{"formula": "LuYO4", "case": "(010) film, about 7 Å thick (on the ordered crystal's own axes), with La for the outermost Lu", "xc": "rev-vdW-DF2", "electron affinity (EA) [eV]": 1.51}
{"formula": "Zn₄AgAu₃", "sg": "R-3m", "xc": "DFT-HSE06", "remark": "doubtful: it includes the strain energy of another functional's geometry", "formation energy [eV atom⁻¹]": -0.22}
{"formula": "AlN", "sg": "P4₂/mnm", "case": "(110) surface plane, 13.1 Å film", "xc": "MEAM (force field)", "surface energy per unit area [J/m^2]": 1.64}
{"formula": "HfSe3", "sg": "P21/m", "xc": "r2SCAN+D3(BJ)", "G_Hill [GPa]": 24.37, "Young's modulus E in the Hill approximation [GPa]": 60.44, "Poisson's ratio (Voigt–Reuss–Hill average)": 0.240}
{"formula": "Ca8As5P", "sg": "I-4", "case": "neutral As interstitial, 28-atom cell", "xc": "SCAN", "DOS near E_F (about ±0.4 eV) [states/eV per atom]": 0.232}
{"formula": "hexagonal HgO", "case": "Se_Hg center, 1 in 12", "xc": "B3LYP", "remark": "doubtful", "computed widest DOS gap near the Fermi level E_F [eV]": 1.552, "measured": "undoped HgO (Pnma): band gap 2.15 eV (300 K)"}
{"formula": "Ba4InO", "sg": "I41/a", "case": "(001) surface, 18.0 Å film", "xc": "DFT-HSE06", "computed band gap E_g [eV]": 0.00}
{"formula": "Sn₂Hf₂S₅Se₃", "sg": "P3m1", "case": "neutral Hfᵢ center, 48-atom cell", "xc": "DFT (LDA)", "highest spin moment of any atom [μB]": 0.001}
{"formula": "NiAs-type MoN", "sg": "P63/mmc", "xc": "HSE12", "DOS near E_F (about ±0.4 eV) [states/eV per atom]": 0.357}
{"formula": "GaZnAsS", "sg": "R3m", "case": "(11-20) surface plane, 17.6 Å film", "xc": "DFT-HSE06", "IP [eV]": 5.68}
{"formula": "CoCr₂C", "sg": "Pnma", "xc": "DFT-r2SCAN", "DOS near E_F (about ±0.4 eV) [states/eV per atom]": 0.903}
{"formula": "BaSrPbS4", "sg": "P21/m", "xc": "DFT-PBEsol", "absorption edge at α = 10 μm⁻¹ [eV]": 2.303, "spectral reflectance at 589 nm [%]": 23.22, "refractive index at 589 nm": 2.797, "extinction coefficient at 589 nm": 0.390, "refractive index at 193 nm": 1.948, "extinction coefficient at 193 nm": 1.829}
{"formula": "Al₇Ti₃", "sg": "C2/m", "case": "(110) surface plane, 15.0 Å film", "xc": "DFT-r2SCAN", "surface energy per unit area [J/m^2]": 1.84}
{"formula": "CsFeMo2O8", "sg": "P-3", "case": "neutral Fe-on-Mo antisite, 36-atom cell, from the pure elements", "xc": "DFT-PBEsol", "remark": "not the ground state", "formation energy [eV]": 4.87}
{"formula": "Cu4Hg2Sn2Te7I", "sg": "P1", "case": "close pair", "xc": "DFT-r2SCAN", "computed energy gap between occupied and unoccupied states [eV]": 0.000}
{"formula": "MgV2Se4", "sg": "C2/m", "xc": "DFT-PBEsol", "formation energy [eV atom⁻¹]": -0.87}
{"formula": "Al₃Pt₂", "sg": "P-3m1", "case": "Zr_Pt center, 1 in 18", "xc": "r2SCAN+SOC", "DOS near E_F (about ±0.4 eV) [states/eV per atom]": 0.239}
{"formula": "NbZr₄CN₄", "sg": "R-3m", "case": "neutral C_N center (next to 6 Zr), 30-atom cell", "xc": "r2SCAN+SOC", "DOS near E_F (about ±0.4 eV) [states/eV per atom]": 0.297}
{"formula": "Y₅SbBi₄", "sg": "I4/m", "case": "(100) surface plane, 9.8 Å film", "xc": "DFT-r2SCAN", "IP [eV]": 4.10}
{"formula": "Al₃Ag₅", "case": "(100)-oriented film, about 9 Å thick ({103} on the underlying tetragonal axes), with Au for the outermost Ag", "xc": "rMS-RPBEl", "WF [eV]": 4.39}
{"formula": "Zn₇MgS₇Te", "sg": "P1", "case": "neutral V_S center (site 5 of 7), 32-atom cell, from the pure elements", "xc": "DFT (LDA)", "remark": "doubtful: it includes the strain energy of another functional's geometry", "formation energy [eV]": 3.92}
{"formula": "Ni₂Mn", "sg": "I4₁/amd", "case": "(001) surface plane, 5.4 Å film", "xc": "PBEsol+DMFT", "largest lasting magnetic moment of any d shell in the paramagnetic regime [μB]": 3.780, "max. d-shell μ_inst [μB]": 3.885}
{"formula": "YbBr₂", "sg": "Pbcn", "case": "(001) surface plane, 10.8 Å film", "xc": "TM", "remark": "doubtful: it includes the strain energy of another functional's geometry", "surface energy per unit area [J/m^2]": 0.40}
{"formula": "NbTi₄HfN₆", "sg": "Pm", "case": "Pb_Ti center (site 4 of 4), 1 in 8", "xc": "r2SCAN+SOC", "DOS near E_F (about ±0.4 eV) [states/eV per atom]": 0.361}
{"formula": "Al₂GaAs₃", "sg": "P6₃mc", "case": "(10-10) surface plane, 6.9 Å film", "xc": "PBEsol+D3(BJ)", "remark": "doubtful: it includes the strain energy of another functional's geometry", "surface energy per unit area [J/m^2]": 0.95}
{"formula": "HfFe₂Si₂", "sg": "Pbcm", "case": "(010) surface plane, 6.9 Å film", "xc": "DFT-r2SCAN", "remark": "doubtful: it includes the strain energy of another functional's geometry", "surface energy per unit area [J/m^2]": 2.34}
{"formula": "SnPd₃Mg₂", "sg": "P-3m1", "case": "(10-10) surface plane, 15.6 Å film", "xc": "PET-OMat-S (machine-learned potential)", "surface energy per unit area [J/m^2]": 1.02}
{"formula": "pyrochlore Hf₂Gd₂O₇", "xc": "DFT-PBEsol", "cell length a [Å]": 10.48, "measured": "a = 10.49 Å (pyrochlore, X-ray diffraction)"}
{"formula": "Ag₂Au₄Pd₅", "sg": "P-1", "case": "(100) surface plane, 4.8 Å film", "xc": "DFT (LDA)", "WF [eV]": 5.45}
{"formula": "Hg₂Rb₄O", "sg": "C2/m", "xc": "vdW-DF3-opt2", "remark": "doubtful", "DOS near E_F (about ±0.2 eV) [states/eV per atom]": 0.334}
{"formula": "NiRu₄Y₅", "sg": "P4/mmm", "case": "(101) surface plane, 13.2 Å film", "xc": "DFT (LDA)", "remark": "doubtful: it includes the strain energy of another functional's geometry", "surface energy per unit area [J/m^2]": 2.15}
{"formula": "BaAgSb", "sg": "P63/mmc", "case": "Ni substituting for Ag, 1 in 8", "xc": "DFT-HSE06", "computed widest DOS gap near the Fermi level E_F [eV]": 0.312, "computed energy gap between occupied and unoccupied states [eV]": 0.000}